First-principles data

optB88-vdW//rev-vdW-DF2 gives Zn(C$_2$H$_5$)$_2$ adsorbed on Mo(110) with a precoverage of 3.6 N(CH$_3$)$_2$ nm⁻² (1.12 nm² cell) (remark: the same calculation in rev-vdW-DF2 missed its lab check on clean surfaces; the layer rearranges into a higher form than its reference, and a lower one may exist; an adsorbed state may be short-lived; it may split as it lands) a ΔE$_{ads}$ relative to the clean surface (positive = weaker adsorption) of 1.13 eV.
optB88-vdW//rev-vdW-DF2 predicts that H adatom on Rh(211) precovered with 2.2 hexafluoroacetylacetonate per nm² (1.78 nm² cell, hfac: hexafluoroacetylacetonate) (remark: the same calculation in rev-vdW-DF2 missed its lab check on clean surfaces; the layer rearranges into a lower form than its reference; the search may have missed a lower arrangement of the layer; the clean surface's cell may differ in width) has a ΔE$_{ads}$ relative to the clean surface (positive = weaker adsorption) of 0.12 eV.
r2SCAN+rVV10//rev-vdW-DF2 gives N2H4 adsorbed on Ir(211) precovered with 1.6 acac per nm² (1.82 nm² cell, acac: acetylacetonate) (remark: the same calculation in rev-vdW-DF2 missed its lab check on clean surfaces; the layer rearranges into a higher form than its reference, and a lower one may exist; the layer has a lower arrangement that the search missed; the search may have missed a lower arrangement of the layer; the clean surface's cell may differ in width) a ΔE$_{ads}$ relative to the clean surface (positive = weaker adsorption) of 0.04 eV.
optB88-vdW//rev-vdW-DF2 gives Co(iPr-amd)2 adsorbed on Co/Si-terminated CoSi(100) precovered with 5.1 Cl per nm² (1.56 nm² cell, iPr-amd: N,N'-diisopropylacetamidinate) (remark: the same calculation in rev-vdW-DF2 missed its lab check on clean surfaces; includes a transfer of charge that depends on the cell, and is probably overstated; close to its periodic image, so may depend on the cell's size; it binds differently on the clean surface) a ΔE$_{ads}$ relative to the clean surface (positive = weaker adsorption) of 2.33 eV.
RPBE//rev-vdW-DF2 predicts that RuCl2(CO)3 adsorbed on Ru(0001) precovered with 3.9 CH3 per nm² (1.02 nm² cell) (remark: the same calculation in rev-vdW-DF2 missed its lab check on clean surfaces; it may split as it lands; an adsorbed state may be short-lived) has a ΔE$_{ads}$ relative to the clean surface (positive = weaker adsorption) of 0.75 eV.